{"formula": "Zr2S3Se", "sg": "P3m1, #156", "case": "As_S (site 1 of 3), dopant: As, 8.33%", "xc": "PBE+D3(BJ)", "lattice parameter along the a axis [Å]": 3.667, "cell length c [Å]": 11.67, "mean dopant–neighbour distance over the 3 closest atoms [Å]": 2.661, "ΔV_atom/V_atom [%]": -0.599}
{"formula": "trigonal PtBi2", "sg": "P31m, #157", "case": "V_Bi (q = 0) (site 2 of 3), 27-atom host supercell", "xc": "r²SCAN", "average outward breathing displacement of the defect's nearest neighbours [Å]": -0.013, "largest displacement magnitude among host-lattice atoms [Å]": 0.219}
{"formula": "MnCrAl2O4Cl4", "sg": "Fmm2, #42", "case": "two-dimensional structure, 1 ML", "xc": "rVV10", "theoretical band-gap energy [eV]": 0.33}
{"formula": "diamond (C)", "xc": "GGA-PBEsol", "bulk elastic modulus [GPa]": 452, "experiment": "bulk modulus = 444.8 GPa (diamond, from elastic moduli)"}
{"formula": "Ge2Sb2Te5", "sg": "Cm, #8", "case": "(0 1 0) slab, 9.0 Å slab", "xc": "GGA-PBEsol", "surface energy σ [J m⁻²]": 0.25}
{"formula": "ZrTe2", "sg": "P-3m1, #164", "case": "H_i (q = 0), -0.75% biaxial (0001) strain, 27-atom supercell, Zr-rich conditions", "xc": "DFT-LDA", "remark": "doubtful: it includes the strain energy of another functional's geometry", "ΔE_f [eV]": 0.17}
{"formula": "Hf3ZrO8", "sg": "Pmm2, #25", "case": "F_O (site 2 of 6), site fraction 1/16", "xc": "GGA-PBEsol", "remark": "doubtful: the moment doesn't fit the electron count, so bands are partly filled on this k-mesh", "theoretical largest eigenvalue gap in the neighborhood of the Fermi level [eV]": 4.093, "theoretical ε(lowest unoccupied) − ε(highest occupied) [eV]": 0.000}
{"formula": "HfZrCl8", "sg": "P2, #3", "xc": "PBE+D3(BJ)", "modulus of rigidity (Hill average) [GPa]": 6.49, "VRH Young's modulus [GPa]": 16.40, "highest zone-center phonon frequency of the computed cell [cm-1]": 392.5, "HfCl4–ZrCl4 mixing energy (P2/c endmembers as reference) [meV per atom]": -0.109}
{"formula": "Ga2SeS", "sg": "R3m, #160", "case": "two-dimensional structure, 1 ML", "xc": "PBE+D3(BJ)", "remark": "doubtful", "VBM depth below vacuum [eV]": 5.94}
{"formula": "HfTiGe2Si2", "sg": "F222, #22", "xc": "GGA-PBEsol", "lattice parameter along the a axis [Å]": 4.994, "lattice constant b [Å]": 8.542, "cell length c [Å]": 8.792, "D_calc [g/cm3]": 7.577, "mean nearest-neighbour distance [Å]": 2.616, "minimum interatomic distance [Å]": 2.604}
{"formula": "α-RbC2N3", "case": "N_i (q = 0), 24-atom host supercell", "xc": "HSE06@PBE", "theoretical largest eigenvalue gap in the neighborhood of the Fermi level [eV]": 2.987, "theoretical ε(lowest unoccupied) − ε(highest occupied) [eV]": 2.110, "net magnetic moment of the simulation cell (spin only) [Bohr magnetons]": 1, "highest spin magnetic moment among all atomic sites [Bohr magnetons]": 0.132}
{"formula": "NbSnS2Se2", "sg": "P3m1", "case": "neutral S-on-Sn antisite, 24-atom cell, from the pure elements", "xc": "MACE-MPA-0 (machine-learned potential)", "remark": "doubtful: it includes the strain energy of another functional's geometry", "ΔE_f [eV]": 2.26}